Computed values

SiH3 on the bare copper (111) surface, adsorbed without dissociation, 1.14/nm²
functional: rev-vdW-DF2
shortest interfacial Si-Cu bond, adsorbate Si to substrate Cu: 2.43 Å